First-principles data

amorphous Al₂O₃ capacitor with TiN(001) electrodes and 5.2 excess O atoms per nm², O vacancy (1.9 Å into the amorphous Al2O3 from the electrode's outer plane; nearest its centre are Ti at 2.2 Å, Al at 2.3 Å and O at 2.5 Å) in a stack by PBEsol on r²SCAN geometries (remark: atoms' shifts narrowly missed their lab check; one small model of the interface; the stack has a lower, rebuilt form) => defect-induced initial-state ΔE_B(O 1s) for one atom at a distance of 3.3 Å from the defect center 0.50 eV, defect-induced initial-state ΔE_B(Ti 2p) for one atom at a distance of 3.3 Å from the defect center 0.18 eV, defect-induced initial-state ΔE_B(Ti 2p) for one atom at a distance of 3.4 Å from the defect center 0.17 eV, defect-induced initial-state ΔE_B(Al 2p) for one atom at a distance of 3.4 Å from the defect center 0.35 eV, defect-induced initial-state ΔE_B(O 1s) for one atom at a distance of 3.4 Å from the defect center -0.07 eV
Ru₂Si (space group Pnma), Si-rich by 0.2 at.% by RPBE + dilute-defect thermodynamics (remark: the same calculation in r2SCAN missed its lab check on diffusion in compounds) => effective activation energy for diffusion via Ru vacancies along the b axis at 300 °C (formation + migration) 2.45 eV, effective activation energy for diffusion via Si vacancies along the b axis at 300 °C (formation + migration) 4.67 eV, Q_eff for Ru interstitial-mediated diffusion, ∥ b, 300 °C (E_f + E_m) 4.62 eV
P21/c monoclinic phase of ZrO₂ with In dopants on 6.25% of cation sites and Nb co-dopants on 6.25%, zero external stress, random alloy modelled by one Zr₂₈In₂Nb₂O₆₄ SQS by PBEsol => average low-frequency dielectric constant at constant strain 21.5, lowest principal low-frequency permittivity at constant strain, electronic plus ionic 17.3, intermediate principal value of the clamped static dielectric tensor 22.7, largest principal static dielectric constant at fixed strain 24.5
BN (space group F4̄3m), migration of the Zn interstitial, path: the lowest for long-range travel, charge +2 by r2SCAN (remark: a rival form or path lies close; not checked against measurements) => migration barrier at a hydrostatic volumetric strain of -1.5% 1.530 eV, migration barrier at a hydrostatic volumetric strain of +1.5% 1.417 eV, migration energy at -2% biaxial strain in the (001) plane for the most favorable orientation 1.676 eV, migration energy at +2% biaxial strain in the (001) plane for the most favorable orientation 1.365 eV, diffusion barrier for the most favourable orientation under uniaxial [110] loading, strain -1% 1.468 eV, diffusion barrier for the most favourable orientation under uniaxial [110] loading, strain +1% 1.332 eV
NH₃(ads) on freestanding ML-MoSe₂, undissociated, 0.66 molecules/nm² by r²SCAN+rVV10 (remark: not checked against measurements) => adsorption energy E_ads (negative = exothermic) -0.17 eV
reaction Mo(NH2)Cp2* → MoCp2* + NH2* on Mo/N-terminated β-Mo2N(001) by rev-vdW-DF2 (remark: this method missed its lab check) => transition-state energy relative to the adsorbed reactant 0.50 eV
gaseous IrCl2Br2, name: dibromodichloroiridium by PBE0-D3(BJ)//ωB97X-D3(BJ) (remark: a ground state's spin is unsure) => quartet-state electronic energy with respect to the doublet state -0.10 eV
amorphous Si3N4 with 4.3 NH2 and 4.3 NH per nm², reaction [C2H2N3]* + Mo(CO)6 → [C2H2N3]Mo(CO)5* + CO at a full inhibitor layer of 1,2,4-triazole (bound by triazole + NH2* → C2H2N3* + NH3; 3.4 per nm²), less one molecule per cell,, 1.16 nm² cell by optB88-vdW//r²SCAN+rVV10 (remark: not checked against measurements; its edge-sharing tetrahedra may be unusually reactive; one patch of a glass that a learned potential made; the slab has a lower form) => E_TS − E(separated reactants) 0.45 eV, E_a from the adsorbed state 1.33 eV, reaction energy to the adsorbed products, relative to the separated reactants -0.43 eV, ΔE_rxn (separated reactants → separated products) -0.08 eV
Pca2_1 Hf₀.₅Zr₀.₅O₂ (101) slab in vacuum (8 cation layers), polar c axis, alternating Hf and Zr planes, 1×2 supercell, 3 F⁻ adsorbed on the positive surface and 3 O replaced by F on the negative surface per 74 Å² cell by r²SCAN+rVV10 (remark: not checked against measurements; the k-mesh can miss a band edge) => ionisation energy of the positively polarised face 7.37 eV, ionization energy (IE) at the face with negative polarization charge 7.05 eV, E_vac − E_CBM at the positive polar face 3.64 eV, EA of the negatively polarized surface 3.32 eV, calculated electronic band gap (counting any surface states) 3.7 eV
hydrogen–calcium neutral-atom pair in isolation, lowest-energy state found, separate α and β spatial orbitals by scalar-relativistic r²SCAN => expectation value of the total spin-squared operator S² at r = 0.05 Å 1.28, expectation value of the total spin-squared operator S² at r = 0.07 Å 1.31, expectation value of the total spin-squared operator S² at r = 0.1 Å 1.38, expectation value of the total spin-squared operator S² at r = 0.125 Å 3.75, expectation value of the total spin-squared operator S² at r = 0.15 Å 0.76, expectation value of the total spin-squared operator S² at r = 0.2 Å 0.76
added Au atom in a-As₂Se₃, total charge +1, E_F halfway between the band edges, sample mean over cells with the metal at each cell's lowest-energy site by r2SCAN (remark: not checked against measurements; a learned potential made the glass; the guest binds to a flaw of the glass in some cells) => solution energy relative to bulk Au 0.28 eV, incorporation energy relative to an isolated Au atom -3.15 eV
CH₃CH(CH₃)OH* → CH₃CH(CH₃)O* + H* on Ir(111) precovered with 11.6 F/nm², A = 1.03 nm² by RPBE//rev-vdW-DF2 (remark: any barrier to entering the layer is left out) => transition-state energy relative to the gas-phase reactant 0.72 eV
calcium–vanadium neutral-atom pair in isolation, lowest electronic state identified by scalar-relativistic r²SCAN => HOMO eigenvalue at an interatomic distance of 0.2 Å -3.26 eV, HOMO eigenvalue at an interatomic distance of 0.25 Å -5.65 eV, HOMO eigenvalue at an interatomic distance of 0.3 Å -5.26 eV, HOMO eigenvalue at an interatomic distance of 0.35 Å -3.94 eV, HOMO eigenvalue at an interatomic distance of 0.4 Å -3.18 eV, HOMO eigenvalue at an interatomic distance of 0.45 Å -3.09 eV
CH₃CH₂CH₃* → CH₃CH₂CH₂* + H* on the Si-terminated CoSi₂(111) surface by harmonic transition-state theory on rev-vdW-DF2 (remark: this method missed its lab check on barriers) => decadic logarithm of the forward rate coefficient in s⁻¹ at 200 °C 0.0, decadic logarithm of the forward rate coefficient in s⁻¹ at 300 °C 2.1, decadic logarithm of the forward rate coefficient in s⁻¹ at 400 °C 3.5, log₁₀(k_−1/s⁻¹), reverse step, per site with θ = 1 for each reacting adsorbate, T = 300 °C 1.5, log10 of the reaction probability per incident gas molecule at 300 °C -10.8
dissociation of adsorbed N(CH₃)₃ into adsorbed CH₃N(CH₂)CH₃ and H on W(110) by rev-vdW-DF2 (remark: this method missed its lab check) => transition-state energy relative to the adsorbed reactant 0.56 eV, transition-state energy relative to the gas-phase reactant -0.67 eV
arsenic–cesium neutral-atom pair in isolation, lowest state found, V(r)/(Z_1Z_2e²/4πε_0r) by scalar-relativistic r²SCAN (remark: not checked against measurements) => screening function Φ(R = 0.7 Å) 0.0236, screening function Φ(R = 0.8 Å) 0.0164, screening function Φ(R = 0.9 Å) 0.0115, screening function Φ(R = 1 Å) 0.00830, screening function Φ(R = 1.1 Å) 0.00613, screening function Φ(R = 1.2 Å) 0.00457
Ga₂O₃ in the amorphous state, O atom (bonded to 3 Ga; 2.92 Å from the defect) at interstitial H (charge -1; as a hydroxyl; nearest metals Ga at 2.5 Å, Ga at 2.5 Å, Ga at 2.6 Å, Ga at 2.7 Å and Ga at 2.7 Å) by r2SCAN (remark: such values missed their lab check; a learned potential made the glass; metals trap two of the electrons, and in HSE06 such forms are almost never as stable as charge +1; includes a lasting rearrangement of the glass) => ¹⁷O NMR quadrupolar coupling parameter C_Q 5.60 MHz, asymmetry η_Q of the quadrupole coupling tensor 0.21
Cu substituting for Al at the Σ5 (310)[001] symmetric tilt grain boundary in CsCl-type IrAl, most stable site, one solute atom per 0.85 nm² by r2SCAN => minimum Cu-Al distance from the solute 2.36 Å, minimum Cu-Ir distance from the solute 2.61 Å, Bader partial charge of the Cu impurity atom -0.02 e, Cu solute Voronoi volume 14.5 Å³
pašavaite (Pd₃Pb₂Te₂), structure optimized with r2SCAN, axes chosen so that b > c > a by r²SCAN + SOC => ⟨v_F⟩ 5.71 ×10⁵ m/s
one Ir atom on free-standing monolayer h-BN with a single B vacancy, at 2% biaxial tension, at its final position after adsorption by r²SCAN+rVV10 => Q_B(Ir) 0.91 e, Hirshfeld spin moment of Ir 0.00 Bohr magnetons, total magnetization 0 Bohr magnetons, shortest Ir–N interatomic distance 1.90 Å
aqueous [Ba(OH)2(H2O)5], distorted capped trigonal prismatic, singlet by ωB97M-V/SMD//B3LYP-D4 with no outer waters => IAO charge on Ba 1.87 e, mean q_IAO per OH ligand -0.78 e, average net charge per water ligand from IAO population analysis -0.06 e, IAO charge on the most positive H 0.424 e
C dangling bond (backed by three Si, a C adatom over a second-layer C) with added H near the interface of SiO2 on the polar faces of 4H-SiC (model 2), a-SiO₂, 0.4 Å from interface 1 with the Si-terminated (0001) face of 4H-SiC by HSE06 (remark: one site in one model; a metastable level; a lower structure may be missing; the defect moves or rebonds away from this site; this method missed its lab check) => thermodynamic charge-state transition energy (+2/+1) measured from the valence band top of 4H-SiC 1.51 eV
wurtzite-type AlN with Sc substituting 16.7% of the cations in c-axis-oriented columns, no applied stress or strain, Al₄₀Sc₈N₄₈ cell, mono-domain by PBEsol => elastic constant C11 331 GPa, elastic constant C12 146 GPa, elastic constant C13 121 GPa, elastic constant C33 272 GPa, elastic constant C44 103 GPa
interstitial H₂ molecule in amorphous In-Ga-Zn oxide (In:Ga:Zn = 1:1:4), void-adjacent site average by HSE06 (relaxed in HSE06) + transition-state theory with r²SCAN prefactors (remark: a learned potential made the glass; not checked against measurements) => log10 of the lowest-barrier hop rate per second, H₂ → H on metal + hydroxyl, charge 0, 100 °C 7.5, log10 of the lowest-barrier hop rate per second, H₂ → H on metal + hydroxyl, charge 0, 250 °C 8.8, log10 of the lowest-barrier hop rate per second, H₂ → H on metal + hydroxyl, charge 0, 400 °C 9.5